Simulation summary

a-SiO$_2$ with an areal fluorine density of 4.1×10¹⁴ cm⁻², reaction Si* + F* + Al(CH3)3(g) → Si(CH3)* + AlF(CH3)2(g) at a top Si atom (originally bonded to 3 O and 1 F), 1.45 nm^2 surface supercell / rev-vdW-DF2//r2SCAN+rVV10 (remark: not checked against measurements; one patch of a glass that a learned potential made) / reaction energy of the ligand's uptake -0.77 eV
process e⁻ + C$_2$F$_5$CN → C$_2$F$_5$⁻ + CN (DEA, gas phase), parent molecule: pentafluoropropionitrile / r2SCAN-D4//ωB97X-D3(BJ) (remark: not checked against measurements) / thermodynamic threshold (T = 0 K) 2.89 eV
isolated system of two neutral manganese atoms, lowest-energy spin-unrestricted solution found / scalar-relativistic r2SCAN (remark: spin-contaminated, so the true ground state's may differ) / number of excess majority-spin electrons at a distance of 0.2 Å 0.00 / number of excess majority-spin electrons at a distance of 0.25 Å 0.00 / number of excess majority-spin electrons at a distance of 0.3 Å 0.00 / number of excess majority-spin electrons at a distance of 1.6 Å 0.00 / number of excess majority-spin electrons at a distance of 1.8 Å 2 / number of excess majority-spin electrons at a distance of 2 Å 2
dissociation of adsorbed SiH$_3$I into adsorbed SiH$_2$I and H on the Co/Si-terminated CoSi(100) surface / harmonic transition-state theory on r2SCAN+rVV10//rev-vdW-DF2 (remark: the same calculation in rev-vdW-DF2 missed its lab check on barriers; it probably has a faster way to split; the slab's lower magnetic state isn't used) / lg(k$_{fwd}$/s⁻¹) at 200 °C 10.4 / lg(k$_{fwd}$/s⁻¹) at 300 °C 10.9 / lg(k$_{fwd}$/s⁻¹) at 400 °C 11.3 / log10 of the reverse rate constant in s⁻¹ at 300 °C, per site at unit coverages 7.6 / log10 of the fraction of gas-phase collisions with the surface that lead to reaction at 300 °C 0.0